We ran HSE06-D3(BJ)//r²SCAN+rVV10 on the reaction O-AlMe2* + OH → O-AlMe(CH2)* + H2O (hydrogen abstraction by a radical; following O-H* + AlMe3 → O-AlMe2* + CH4; the grafted Al is bonded to one O and one OH of the surface) on α-cristobalite SiO₂(101) slab with 4.9 single Si–OH groups per square nanometer of surface (A_cell = 1.63 nm²) and found that its calculated E_gap (thin slab, incl. surface states, before reaction) is 5.93 eV, its vacuum-aligned highest occupied eigenvalue of the initial slab is -7.30 eV, its vacuum-aligned lowest empty level of the slab before the surface reaction is -1.37 eV, its calculated electronic gap of the thin slab model with its surface states following the reaction and release of any volatile product is 3.77 eV, its top of the slab's occupied states referenced to vacuum after the step once any gaseous product has left is -6.69 eV and its position of the reacted slab's lowest empty electronic state relative to E_vac after release of any product gas is -2.93 eV.